Sr4CaCdPNBi2 (P4mm) | DFT-PBEsol | bulk modulus K: 42 GPa
TaPbSeS (C2/m) | SG4 | calculated electronic band gap: 0.00 eV
Co2Ni3Cu(0001) surface (P-3m1), 6.1 Å slab | DFT-PBEsol | work function φ: 5.01 eV
CaZnSi2N4 (I-4), neutral Ca vacancy, 40-atom cell, from the pure elements | DFT-PBEsol | formation energy E_f: 6.44 eV
InBiO4 (P2/c), neutral In antisite on the Bi site, supercell size: 24 atoms | B3LYP | calculated largest energy gap near the Fermi level: 1.854 eV | calculated electronic gap between occupied and empty levels: 1.854 eV | net spin magnetisation per cell: 2 μB | maximum local spin moment: 0.813 μB
Y2Pd2Ga(101) surface (P4/mbm), 11.5 Å slab | DFT-PBEsol | surface energy: 1.31 J m⁻²
RuCo2Cu (I-4m2) | MACE-MPA-0 (machine-learned potential) (remark: without LO-TO splitting) | highest phonon wavenumber at q = 0 (without LO–TO splitting): 237 cm-1
SrMgZn (P4/nmm) | DFT-PBEsol (remark: without LO-TO splitting) | highest phonon wavenumber at q = 0 (without LO–TO splitting): 228 cm-1
NbMoCo2Si2 (Pmn2_1) | AM05 (remark: doubtful: it includes the strain energy of another functional's geometry) | alloy formation enthalpy from the Pnma parent compounds NbCoSi and MoCoSi: -4.885 meV/atom
Cd3Sn3WO12 (R3), neutral Cd antisite on the Sn site, supercell size: 38 atoms | DFT-r2SCAN | net spin magnetisation per cell: 2 μB | maximum local spin moment: 0.395 μB
Sn3Sb4 (C2/m) | DFT-PBEsol | density of electronic states g(E) within roughly 0.4 eV on either side of the Fermi level: 0.415 states/eV per atom
NbMo(100) surface (P4/nmm), 9.0 Å slab | DFT-r2SCAN (remark: doubtful) | density of electronic states g(E) within roughly 0.2 eV on either side of the Fermi level: 0.872 states/eV per atom
Ni2AlP(010) surface (P2_1/c), 10.9 Å slab | DFT-PBEsol | work function φ: 4.76 eV
Sr3CaZr4N8 (C2/m) | DFT-HSE06 | E_f: -1.16 eV per atom
NpCu2Ge2 (I4/mmm) | PBEsol+SOC | magnetic moment: 0.69 μB/atom
Sr3Mg2Cu2As4 (P-3m1), Ca substituting for Mg, 1 in 8 | DFT-HSE06 | calculated largest energy gap near the Fermi level: 1.079 eV | calculated electronic gap between occupied and empty levels: 1.079 eV
HfSnSe2Te2 (P3m1) | LAK | density of electronic states g(E) within roughly 0.4 eV on either side of the Fermi level: 0.128 states/eV per atom
CdHg2ZnS4 (R3m), Ga incorporated on the Zn sublattice, substituted fraction x = 1/4 | optB88-vdW | substitution energy E_sub: 0.70 eV
NaBaHgSb (F-43m), neutral Ba monovacancy, 32-atom simulation cell, with respect to the elemental phases | MACE-MPA-0+D3(BJ) (machine-learned potential) | formation energy E_f: 2.30 eV
NbSiSb(101) surface (P4/nmm), 9.9 Å slab | DFT-r2SCAN | surface energy: 1.66 J m⁻²
In2AlPAs2 (P3m1), neutral In antisite on the As site (site 2 of 4), 48-atom simulation cell, with respect to the elemental phases | mBEEF (remark: doubtful: it includes the strain energy of another functional's geometry) | formation energy E_f: 3.01 eV
TaNb4Ga3(101) surface (I4/mcm), 6.8 Å slab | DFT-r2SCAN | surface energy: 2.29 J m⁻²
trigonal dititanium carbide (R-3m), P incorporated on the C sublattice, substituted fraction x = 1/12 | DFT-PBEsol (remark: doubtful: it relaxed to a cell whose proportions differ from the given one's by over 8%) | substitution energy E_sub: 0.56 eV
HfGeSe(100) surface (P4/nmm), 14.7 Å slab | r²SCAN+D3(BJ)-ATM | calculated electronic band gap: 0.00 eV
Sc4RhPd3(110) surface (P4/mmm), 6.8 Å slab | DFT-HSE06 (remark: doubtful: it includes the strain energy of another functional's geometry) | surface energy: 1.32 J m⁻²
Mo3RuCo2Si3 (P3m1), Ga substituting for Si (next to 3 Co, 3 Mo, 1 Ru and 3 Si), 1 in 12 | DFT-PBEsol | density of electronic states g(E) within roughly 0.4 eV on either side of the Fermi level: 0.593 states/eV per atom
Y3Se2S2 (C2/m) | MACE-MPA-0 (machine-learned potential) (remark: without LO-TO splitting) | highest phonon wavenumber at q = 0 (without LO–TO splitting): 266 cm-1
RuCoNiAl, (100) film, with a thickness of about 7 Å | PBEsol+DMFT | calculated electronic band gap: 0.00 eV
WMoRu6(0001) surface (P-3m1), 8.6 Å slab | HSEsol | work function φ: 4.77 eV
linzhiite (iron disilicide), (110) slab, 5.7 Å slab | MACE-MPA-0 (machine-learned potential) | surface energy: 1.63 J m⁻²
NaAg2AlF6 (R-3), Pb incorporated on the Na sublattice, substituted fraction x = 1/4 | OFR2 (remark: doubtful: it includes the strain energy of another functional's geometry) | substitution energy E_sub: 3.13 eV
CdPbAsP(010) surface (Cc), 12.9 Å slab | r²SCAN+rVV10 | ionisation energy: 5.13 eV